formula & symmetry & system & theory & result \\
\hline
C2NbSi & #6 & substitutional Ta impurity at the Nb site (site 1 of 5), 10% Ta & LDA & electronic density of states near the Fermi level (within about 0.4 eV) 0.325 states/eV per atom \\
spinel cobalt(II) orthosilicate & - & neutral Co vacancy, 28-atom cell & r2SCAN & electronic density of states near the Fermi level (within about 0.4 eV) 0.336 states/eV per atom; spin polarization near the Fermi level -98.34 %; total spin magnetic moment of the cell 23 Bohr magnetons; highest spin moment of any atom 2.901 Bohr magnetons \\
Pt8Ti & #139 & neutral Pt vacancy (next to 11 Pt and 1 Ti), 27-atom cell & r2SCAN & electronic density of states near the Fermi level (within about 0.4 eV) 0.806 states/eV per atom \\
TaVTeSe7 & P1 & - & PBEsol & electronic density of states near the Fermi level (within about 0.4 eV) 0.326 states/eV per atom; spin polarization near the Fermi level 4.40 %; highest spin moment of any atom 0.374 Bohr magnetons \\